First-principles data

Within r2SCAN, Mo1 Zn3(111) surface (No. 221) (8.8 Å film) is found to have a work function of 4.52 eV.
A slab cut parallel to the (001) plane of Nb1 Ta10 (about 7 Å thick ({510} on the underlying cubic axes), with W for the outermost Ta) was studied in vdW-DF3-opt1, where its work function equals 4.17 eV.